Simulation summary

Compound; Space group; System; Theory; Remark; Result
vapor-phase conversion of RuOF₄ and BH₃ into RuH(O)F₃ and BH₂F by exchange of ligands; -; -; ωB97X-D3(BJ); -; "length of the new boron–fluorine bond in the second reaction product 1.32 Å; Mayer bond order (MBO) of the newly formed B–F bond in the second product 1.21; charge on the boron centre in the second product by Hirshfeld partitioning 0.26 e"
amorphous ternary oxide containing indium and gallium in a mole ratio of 1 to 1; -; "Ga atom (with a share of the trapped electrons; neighbours O at 1.86, 1.88 and 2.01 Å; nearest metal In at 2.70 Å; 1.6 Å from the defect) at an O vacancy (charge 0; the missing O was bonded to 1 In and 2 Ga; nearest metals Ga at 1.6 Å, In at 1.6 Å, Ga at 2.7 Å, Ga at 3.0 Å and In at 3.2 Å)"; r²SCAN; "such values missed their lab check; a learned potential made the glass"; "quadrupole interaction constant C_Q of the ⁷¹Ga nucleus -21.3 MHz; electric field gradient asymmetry parameter 0.84"
Ru; P63/mmc; Ni migration by the vacancy mechanism, on Ru's site, paired with a vacancy of Ru; r²SCAN; -; "Bader charge of Ni in the lowest-energy configuration 0.01 e; m_Ni, lowest-energy state 0.0 Bohr magnetons; relaxation volume in the lowest-energy state -6.5 Å3; minimum Ni-Ru distance in the ground state 2.62 Å"
bond scission in COH* to give OH* and a carbon adatom on the Si-terminated PtSi(011) facet (axes ordered b < a < c); -; -; harmonic transition-state theory on r2SCAN+rVV10//rev-vdW-DF2; "the same calculation in rev-vdW-DF2 missed its lab check on barriers; the surface itself rearranges"; "base-10 logarithm of the forward reaction rate constant in s⁻¹ at 200 °C -2.9; base-10 logarithm of the forward reaction rate constant in s⁻¹ at 300 °C -0.2; base-10 logarithm of the forward reaction rate constant in s⁻¹ at 400 °C 1.8"
W(CO)6 adsorbed on Si0.5Ge0.5(100)-(2×1), with one H on each dimer atom; -; coverage 0.82 per nm², intact; rev-vdW-DF2//r2SCAN+rVV10; "not checked against measurements; one random arrangement of the alloy"; adsorption energy (negative if bound) -0.37 eV
the reaction MoF6* + Al* → MoF5* + AlF* on Mo(111); -; -; rev-vdW-DF2; further bonds break past the saddle; "dTS(Mo-F), breaking bond 2.18 Å; length of the forming F-Al bond in the transition state 2.54 Å; ν‡ (magnitude of the imaginary frequency, fixed slab) 62 1/cm; Bader charge on the adsorbate in the transition state (net) -1.04 e; ZPE(TS) − ZPE(reactant state) 0.02 eV"
non-crystalline SiO₂ carrying 4.1 Si-CH₃ moieties per nm²; -; etch step (*O)3Si(CH3) + HF(g) + HF(g) → (*O)3SiF + CH4(g) + HF(g) (HF replacing CH3, with a second HF as the proton's relay), at the Si that starts bonded to O at 1.62, O at 1.64, O at 1.67 and C at 1.85 Å, whose 1.85 Å bond breaks, 1.45 nm² cell; r2SCAN+rVV10; "may include the release of crowding strain; one patch of a glass that a learned potential made; one site of one small amorphous model"; "highest occupied eigenvalue of the reacted slab, referenced to the vacuum level, with no gas-phase products present -7.54 eV; lowest unoccupied energy level of the slab relative to vacuum after the reaction step and removal of any gaseous product -1.34 eV; outward dipole difference per cell, μ_final − μ_initial, between the surfaces after and before the step, with any gaseous product desorbed -0.19 e Å"
porous OSG (SiCOH) with CH3/Si = 2/3 (Si₂₇C₁₈O₄₅H₅₄ cell); -; reaction Si-O + NH3 → Si-NH2 + H-O of one molecule with one Si-O bond, at one 1.64 Å bond picked for a low transition state, with the attacked Si bonded to 3 O and 1 C, and the leaving O to 2 Si at an angle of 128° to the bond; transition-state theory on r2SCAN+rVV10; "not checked against measurements; the glass is a bond-switching model; no tunnelling or back reaction"; pre-exponential factor including the ZPE term at 900 °C (log10 of the value in s⁻¹) 11.2
single K atom on unsupported graphene with a six-carbon hole (one ring) functionalized with H, one per rim atom on all 6 rim atoms; -; at the transition state for passing through; r2SCAN+rVV10; -; "perpendicular distance from the mid-plane of the sheet 0.00 Å; q_Bader(K) 0.84 e; nearest-neighbour K–H distance 2.18 Å; nearest-neighbour K–C distance 2.98 Å; deformation energy of the sheet 1.16 eV"
an antiparallel bilayer of PtSe2 sliding from AbC AcB to AbC BaC stacking; -; under a vertical pressure of 4 GPa, sites lettered from the bottom, anions in capitals; LDA; the same calculation in r2SCAN+rVV10 missed its lab check; FK-model width of a shear domain boundary 1.75 nm
dimerized Si(100)-(2×1) slab with one Si–OH and one Si–H bond per dimer (all Si–OH on the same side of the row); -; band of the bend of OH bonded to Si (one mode per cell) at the reacting site after the step O-H* + HfCl4 → O-HfCl3* + HCl, 1.2 nm² cell; rev-vdW-DF2; the product may have lower forms; harmonic vibrational frequency 840 1/cm
RP-type layered perovskite Ca₃Ti₂O₇; -; (001) film at 0% biaxial strain, space group Cmc21, the ideal Ruddlesden-Popper cell's axes a ≤ b; r2SCAN+rVV10; "this method missed its lab check; the cell is polar, so this may be a frozen ferroelectric's response; r2SCAN+rVV10 missed a lab check of how strain shifts anatase's soft mode"; "ω_soft (E ∥ a) 124 1/cm; frequency of the soft mode polarized along b 124 1/cm; soft-mode wavenumber along c 217 1/cm; soft-mode share of the a-axis lattice permittivity 0.29; soft-mode dielectric strength normalised to the sum over all polar phonons (E ∥ b) 0.29; relative weight of the soft mode in the phonon part of the permittivity (E ∥ c) 0.24"